## Zn-for-Al substitution at the Σ5 (310)[001] symmetric tilt grain boundary in RuAl of CsCl type, Al-site substitution at the loosest site, GB area per solute 0.84 nm²
r²SCAN results
remark: not checked against measurements
segregation energy E_seg (zero: solute substituting in bulk RuAl, negative: bound): -0.69 eV